Computed values

DFT-PBEsol run on (010)-oriented monoclinic SnGeSb2Te5 surface (Cm), film 9.2 angstroms in thickness finished: surface energy per unit area = 0.28 J/m2
r²SCAN+D4 run on (11-20)-oriented wurtzite magnesium monoxide surface, film 6.6 angstroms in thickness finished: surface energy per unit area = 1.62 J/m2; vs experimental value: MgO (Fm-3m): mean surface energy = 1 J/m² (298 K)
PET-OMat-S (machine-learned potential) run on (11-20)-oriented trigonal ordered Mg0.5Cd0.5S0.5Se0.5 surface (P3m1), film 4.2 angstroms in thickness finished: surface energy per unit area = 0.31 J/m2
DFT-PBEsol run on (010)-oriented Pt2Mo-type Ni2V surface (Immm), film 8.8 angstroms in thickness finished: surface energy per unit area = 3.24 J/m2
DFT-PBE run on (100)-oriented orthorhombic PtTiSi2 surface (Pmn21), film 4.0 angstroms in thickness finished: surface energy per unit area = 1.13 J/m2
DFT-PBEsol run on (110)-oriented α-aluminium surface, film 14.2 angstroms in thickness finished: surface energy per unit area = 1.15 J/m2; vs experimental value: Al (Fm-3m): mean surface energy = 1.08 J/m² (polycrystal)
MEAM (force field) run on (111)-oriented L12 PtFe3 surface, film 8.6 angstroms in thickness finished: surface energy per unit area = 2.32 J/m2
DFT-PBEsol run on (110)-oriented tetragonal IrLaP surface (I41md), film 8.7 angstroms in thickness finished: surface energy per unit area = 1.23 J/m2